## amorphous Si₃N₄, surface groups: 4.3 NH₂/nm² + 4.3 NH/nm², reaction N-H* + MoO2Cl2 → N-MoO2Cl* + HCl at a full inhibitor layer of benzenethiol (bound by PhSH + NH2* → C6H5S* + NH3; 3.4 per nm²), 1.16 nm² supercell
rev-vdW-DF2//r2SCAN+rVV10 results
remark: not checked against measurements; its edge-sharing tetrahedra may be unusually reactive; one patch of a glass that a learned potential made; the slab has a lower form
E_TS relative to the separated reactants: 0.93 eV
E_TS − E_IS, with the adsorbed state as initial state (IS): 1.34 eV
E(adsorbed products) − E(separated reactants): 0.51 eV
reaction energy from the separated reactants to the separated products: 0.77 eV

## pristine Ru(0001), reaction AlMe2(OiPr) → AlMe(OiPr)* + Me* (AlMe2(OiPr) = isopropoxodimethylaluminium) at a full inhibitor layer of butanethiol (bound by BuSH → C4H9S* + ½ H2; 5.7 per nm²), 1.57 nm² supercell
optB88-vdW//r2SCAN+rVV10 results
remark: not checked against measurements; an unconfirmed saddle; the inhibitors move aside, over an unknown barrier
E_TS relative to the separated reactants: 2.09 eV
E_TS − E_IS, with the adsorbed state as initial state (IS): 2.68 eV

## non-crystalline HfO₂ with 6.7 surface OH groups per square nanometer, reaction O-H* + Ru(EtCp)2 → O-Ru(EtCp)* + EtCpH (Ru(EtCp)2 = bis(ethylcyclopentadienyl)ruthenium) at a full inhibitor layer of butanethiol (bound by BuSH + OH* → C4H9S* + H2O; 3.3 per nm²), 1.19 nm² supercell
optB88-vdW//r2SCAN+rVV10 results
remark: not checked against measurements; from a constrained structure, not a true saddle; one patch of a glass that a learned potential made
E_TS relative to the separated reactants: 0.64 eV
E_TS − E_IS, with the adsorbed state as initial state (IS): 1.67 eV
ΔE_TS = E_TS(with inhibitor) − E_TS(without inhibitor), best site on each surface: 0.24 eV

## pristine W(110), reaction Ru(tmm)(CO)3 → C7H5O3Ru* + H* (by C-H scission; Ru(tmm)(CO)3 = tricarbonyl(trimethylenemethane)ruthenium) at a full inhibitor layer of ethanol (bound by EtOH → C2H5O* + ½ H2; 6.7 per nm²), 1.48 nm² supercell
optB88-vdW//r2SCAN+rVV10 results
remark: not checked against measurements; the inhibitors move aside, over an unknown barrier; the top may be a constrained point on the way into the layer
E_TS relative to the separated reactants: 3.45 eV
ΔE_TS = E_TS(with inhibitor) − E_TS(without inhibitor), best site on each surface: 8.03 eV

## amorphous SiO2 with 4.1 OH per nm², reaction O-H* + AlCl3 → O-AlCl2* + HCl at a full inhibitor layer of (dimethylamino)trimethylsilane (bound by SiMe3(NMe2) + H* → SiC3H9* + C2H7N; 2.8 per nm²), 1.45 nm² cell
ωB97M-V//r2SCAN+rVV10 results
remark: not checked against measurements; one patch of a glass that a learned potential made; the slab has a lower form
E_TS relative to the separated reactants: 0.32 eV
E_TS − E_IS, with the adsorbed state as initial state (IS): 1.19 eV
ΔE_TS = E_TS(with inhibitor) − E_TS(without inhibitor), best site on each surface: 1.37 eV
reaction energy from the separated reactants to the separated products: -0.61 eV

## non-crystalline Al₂O₃ with 7.2 surface OH groups per square nanometer, reaction [C4H10O3Si]H* + MoO2Cl2 → [C4H10O3Si]MoO2Cl* + HCl at a full inhibitor layer of butyltrihydroxysilane (bound by Si(nBu)(OH)3 + OH* → SiC4H11O3* + H2O; 3.6 per nm²), 1.11 nm² supercell
optB88-vdW//r2SCAN+rVV10 results
remark: not checked against measurements; an unconfirmed saddle; one patch of a glass that a learned potential made; the slab has a lower form
E_TS relative to the separated reactants: 0.11 eV
E_TS − E_IS, with the adsorbed state as initial state (IS): 0.82 eV

## fluorinated wurtzite ZnO (101̄0) surface with an F coverage of 11.9 nm⁻², ligand transfer F* + TiCl4 → Cl* + TiFCl3, which hands Cl to a top Zn atom (originally bonded to 4 F and 1 O), 1.34 nm² surface cell
HSE06-D3(BJ)//r2SCAN+rVV10 results
remark: r2SCAN+rVV10 missed its lab check on barriers; a higher saddle may lie on the way; a lower path may exist; the barrier may be largely the molecule's release from another site; the saddle covers only part of the step; the surface is metastable, as it has a lower form
transition state energy with respect to the separated reactants: -0.67 eV
barrier for the reverse step, starting from an intermediate: 0.91 eV